| crystal | theory | remark | enthalpy barrier at 298 K with respect to the free reactants on the singlet potential energy surface [kJ mol⁻¹] |
|---|---|---|---|
| gas-phase protolysis NbH3Cp2 + HCOOH → NbH3(HCOO)Cp + CpH | r2SCAN-D4//ωB97X-D3(BJ) | the same calculation in ωB97M-V missed its lab check on activation energies; part of the path wasn't followed, so the barrier may be higher | 131.7 |